DFT results

At the PW91 level, orthorhombic antiperovskite Ca3NAs shows a hole effective mass (harmonic mean over directions) of 0.257 m_e.
At the r²SCAN level, GeSiO4 (space group P321) (at 6 GPa) shows a hole effective mass (harmonic mean over directions) of 1.914 m_e.
At the r2SCAN+D3(BJ)-ATM level, ordered Na0.5Li0.5I3O8 (space group P-4) (remark: doubtful) shows a hole effective mass (harmonic mean over directions) of 3.077 m_e.
At the SCAN level, cubic CsPbCl3 (space group Pm-3m) shows a hole effective mass (harmonic mean over directions) of 0.197 m_e.
According to DFT-LDA, rhombohedral LaAlO3 (space group R-3c) (+3% biaxial strain in the (0001) plane, other dimensions held) has a hole effective mass (harmonic mean over directions) of 1.049 m_e, a strain energy of 27.43 meV per atom and a mean in-plane stress σ_∥ (positive = tensile) of 13.48 GPa.
At the GGA-PBE level, a sheet of As2SeS2 (+2% biaxial strain in its plane) shows a hole effective mass (harmonic mean over directions) of 1.023 m_e, a strain energy of 2.771 meV per atom and a mean in-plane stress (σ_xx + σ_yy)/2 (negative in compression) of 0.423 N/m.
According to r2SCAN+D3(BJ), Ga5PAs4 (space group R3m) has a hole effective mass (harmonic mean over directions) of 0.116 m_e.
According to RPBE, rhombohedral BiAlO3 (space group R3c) ((0001)-plane biaxial strain: -2%) has a hole effective mass (harmonic mean over directions) of 1.742 m_e.
According to r2SCAN+rVV10, ordered W0.25Mo0.75S1.75Se0.25 (space group P3m1) ((0001)-plane biaxial strain: +1%) has a hole effective mass (harmonic mean over directions) of 0.923 m_e, a strain energy of 3.217 meV per atom and a mean in-plane stress σ_∥ (positive = tensile) of 2.761 GPa.
At the GGA-PBEsol level, ordered RbCaCl2.5Br0.5 (space group Cmmm) (keeping the Cs2Ca2Cl5Br lattice) (remark: doubtful) shows a hole effective mass (harmonic mean over directions) of 1.601 m_e.
At the PBE+D3(BJ) level, Mo4SSe7 (space group P3m1) (-0.5% biaxial strain in the (0001) plane) shows a hole effective mass (harmonic mean over directions) of 1.144 m_e, a strain energy of 0.847 meV per atom and a mean in-plane stress σ_∥ (positive = tensile) of -1.171 GPa.
According to r²SCAN, Al6Sb5As (space group Pm) (+3% strain along [100], no Poisson relaxation) has a hole effective mass (harmonic mean over directions) of 0.196 m_e.